Simulation summary

## monoclinic ZrO2 (space group P21/c), Pt on Zr's site, charge +2, spin 1, about C1 symmetry, nucleus: Zr with 7 O at 2.06 to 2.26 Å, 4.33 Å from the atom with the most spin
DD-PBE0 on HSE06 geometries results
remark: hardly checked against measurements for such a metal; a lower, rearranged state exists; the isotropic part lacks core polarization
axial hyperfine parameter b of ⁹¹Zr (defined by A∥ = a + 2b): -1.17 MHz